DFT results

Task: estimate the r²SCAN result for Al3Be2Li3S10Zn2(10-2) surface in P1.
Answer: surface energy σ 0.52 J/m2

Q: What does r2SCAN+rVV10 give for CaCdO12Pd2Sn4(021) surface in Pmmm?
A: The surface energy σ is 1.27 J/m2.

Task: estimate the r²SCAN result for the (001) surface of Co4Sc3GaCr4O16 in P2 (remark: may be polar).
Answer: surface energy σ 1.52 J/m2

Task: estimate the r2SCAN+U result for the (11-2) surface of La2NiHfO6 in P21/c.
Answer: surface energy σ 1.28 J/m2